Simulation summary

Calculations on monoclinic KHCl2 (space group C2/c) with MACE-MPA-0 (machine-learned potential) (remark: doubtful: it relaxed to a cell whose proportions differ from the given one's by over 8%) yield a modulus of rigidity (Hill average) of 3.29 GPa, a modulus of elasticity (Hill average) of 8.96 GPa, a νH of 0.364, a polycrystalline longitudinal sound velocity of 3.075 km s⁻¹, a vt (polycrystal) of 1.420 km s⁻¹ and a ΘD (elastic) of 156.3 K.

With PET-OMAD-S (machine-learned potential), we obtain for LaRhH6 (space group R-3m) (remark: doubtful: it relaxed to a cell whose proportions differ from the given one's by over 8%; without LO-TO splitting) an ω_max(Γ) of 2021 1/cm.

With vdW-DF3-opt2, we obtain for monoclinic HgZn4SeTe4 (space group Cm) ((001) in-plane biaxial strain of +1.5%, no out-of-plane cell relaxation) a calculated band-gap energy of 0.2 eV.

With GGA-PBEsol, we obtain for YNi2GeAs (space group Fmm2) an electronic density of states near the Fermi level (within about 0.4 eV) of 0.529 states/eV per atom.